First-principles data

## a free-standing (201) film of 8 cation layers cut from antipolar orthorhombic (Pbca) Hf0.5Zr0.5O2, indexed on a 10.0 × 5.2 × 5.1 Å cell, Hf and Zr in alternate planes, with 3 H2O taken up on each face per 75 Å² cell
LDA on r2SCAN+rVV10 geometries results
remark: not checked against measurements; sensitive to the arrangement of H
magnitude of the difference between its faces' vacuum levels: 0.37 eV